HISS + one-dimensional multiphonon theory with HSE06 coupling gives Cu replacing Cd (CuCd) in cadmium telluride CdTe (net spin 1 μB at charge 0 and 0 μB at charge -1) (remark: from an extrapolated curve; near or past the s-wave limit, so it only shows fast capture; such values missed their lab check badly, and real capture can be far faster) a direct multiphonon capture cross-section at 300 K (hole capture at charge -1) of 2.8e-13 cm².
rev-vdW-DF2 predicts that the band of the Hf-Cl stretch of Cl bonded to Hf (the lower in wavenumber of 2 such; one mode per cell) at the reacting site after the step N-H* + HfCl4 → N-HfCl3* + HCl on amine-functionalized monoclinic HfO2(001) (3.8 bridging NH2 per nm², 3.8 bridging OH per nm²) (1.1 nm² cell) (remark: such values missed their lab check in r2SCAN+rVV10; the product may have lower forms; less sure, as it couples to atoms that were held) has a harmonic wavenumber of 315 cm-1.
r2SCAN+rVV10 gives an F atom (in F5Mo; bonded to Mo, and to Y of the surface) of reacted MoF6 (split into F5Mo (on O and Y) and F (on Y)) on bare (111) slab of bixbyite-phase Y2O3 (coverage 0.52 per nm²) (remark: other products may be lower) a bond length F-Mo of 1.94 Å, a bond length F-Y (to the surface) of 2.38 Å and a height above the adsorbate-free surface's top heavy atom of 1.6 Å.
DFT (PBEsol) predicts that the Si-decorated Σ19 (331)[1-10] symmetric tilt GB in face-centred cubic Cu (0.9 solute atoms per nm²) (remark: the same calculation in r2SCAN missed its lab check) has a segregation energy from its most stable site in bulk Cu (negative if bound) (most stable site) of -0.21 eV.